r2SCAN meta-GGA gives an In atom (with a share of the trapped electrons; neighbours O at 2.11, 2.17, 2.28, 2.40 and 2.44 Å; nearest metal Zn at 2.81 Å; 2.78 Å from the defect) at interstitial H (charge -1; as a hydroxyl; nearest metals Ga at 2.3 Å, Zn at 2.5 Å, In at 2.7 Å, In at 2.8 Å and Zn at 2.8 Å) in In-Ga-Zn oxide (amorphous, 2:1:1 metal atomic ratio) (remark: a learned potential made the glass; it may ionize in a larger cell; metals trap two of the electrons, and in HSE06 such forms are almost never as stable as charge +1; includes a lasting rearrangement of the glass) a number of s electrons gained within the atom's sphere on introducing the defect of 0.09.
r2SCAN meta-GGA gives a Ga atom (with a share of the trapped electrons; neighbours O at 1.88, 1.93 and 1.94 Å; nearest metal Zn at 2.40 Å; 1.53 Å from the defect) at an O vacancy holding one H (charge -1; as H on metal; the missing O was bonded to 2 In and 1 Zn; nearest metals Zn at 1.4 Å, Ga at 1.5 Å, In at 2.4 Å, Zn at 2.9 Å and Zn at 3.5 Å) in amorphous InGaZnO4 (cooled at 3 K/ps) (remark: a learned potential made the glass; metals trap two of the electrons, and in HSE06 such forms are almost never as stable as charge +1) a number of s electrons gained within the atom's sphere on introducing the defect of 0.12.
r2SCAN meta-GGA predicts that a Zn atom (with a share of the trapped electrons; neighbours O at 1.88, 1.99 and 2.09 Å; nearest metal Zn at 2.49 Å; 1.83 Å from the defect) at an O vacancy (charge 0; the missing O was bonded to 1 Ga and 3 Zn; nearest metals Zn at 1.3 Å, Zn at 1.6 Å, Zn at 1.8 Å, Ga at 2.3 Å and Zn at 3.3 Å) in amorphous Ga-Zn-O with Ga:Zn = 1:5 (remark: a learned potential made the glass) has a number of s electrons gained within the atom's sphere on introducing the defect of 0.07.
r2SCAN meta-GGA gives a Zn atom (with a share of the trapped electrons; neighbours O at 1.86, 2.00 and 2.21 Å; nearest metal In at 2.60 Å; 1.64 Å from the defect) at an O vacancy holding one H (charge -1; as H on metal; the missing O was bonded to 1 In, 1 Ga and 2 Zn; nearest metals Zn at 1.6 Å, In at 2.0 Å, In at 2.2 Å, Zn at 2.3 Å and Ga at 3.0 Å) in In-Ga-Zn oxide (amorphous, 4:2:3 metal atomic ratio) (remark: a learned potential made the glass; it may ionize in a larger cell; metals trap two of the electrons, and in HSE06 such forms are almost never as stable as charge +1) a number of s electrons gained within the atom's sphere on introducing the defect of 0.07.
r2SCAN meta-GGA gives a Zn atom (with a share of the trapped electrons; neighbours O at 1.95, 2.03 and 2.06 Å; nearest metal In at 2.62 Å; 2.6 Å from the defect) at interstitial H (charge -1; as a hydroxyl; nearest metals Zn at 2.5 Å, Zn at 2.5 Å, Zn at 2.6 Å, Zn at 2.6 Å and In at 2.7 Å) in amorphous In-Zn oxide (In:Zn = 1:2) (remark: a learned potential made the glass; it may ionize in a larger cell; metals trap two of the electrons, and in HSE06 such forms are almost never as stable as charge +1) a number of s electrons gained within the atom's sphere on introducing the defect of 0.08.
r2SCAN meta-GGA gives an In atom (with a share of the trapped electrons; neighbours O at 2.11, 2.20, 2.27 and 2.41 Å; nearest metal In at 2.93 Å; 3.32 Å from the defect) at interstitial H (charge -1; as a hydroxyl; nearest metals Ga at 2.5 Å, In at 2.6 Å, Ga at 2.8 Å, In at 3.2 Å and In at 3.3 Å) in amorphous In-Ga-O with In:Ga = 1:1 (remark: a learned potential made the glass; metals trap two of the electrons, and in HSE06 such forms are almost never as stable as charge +1) a number of s electrons gained within the atom's sphere on introducing the defect of 0.09.
r2SCAN meta-GGA predicts that an In atom (with a share of the trapped electrons; neighbours O at 2.08, 2.16, 2.27 and 2.30 Å; nearest metal Ga at 2.85 Å; 1.77 Å from the defect) at an O vacancy (charge 0; the missing O was bonded to 1 In, 1 Ga and 2 Zn; nearest metals Ga at 1.7 Å, In at 1.8 Å, Zn at 1.9 Å, Zn at 2.8 Å and Zn at 2.9 Å) in In-Ga-Zn oxide (amorphous, 5:1:6 metal atomic ratio) (remark: a learned potential made the glass) has a number of s electrons gained within the atom's sphere on introducing the defect of 0.11.
r2SCAN meta-GGA predicts that an In atom (with a share of the trapped electrons; neighbours O at 2.13, 2.16 and 2.19 Å; nearest metal In at 3.18 Å; 2.95 Å from the defect) at interstitial H (charge -1; as a hydroxyl; nearest metals In at 2.9 Å, In at 2.9 Å, In at 2.9 Å, In at 3.0 Å and In at 3.0 Å) in amorphous In2O3 (remark: a learned potential made the glass; it may ionize in a larger cell; metals trap two of the electrons, and in HSE06 such forms are almost never as stable as charge +1; includes a lasting rearrangement of the glass) has a number of s electrons gained within the atom's sphere on introducing the defect of 0.15.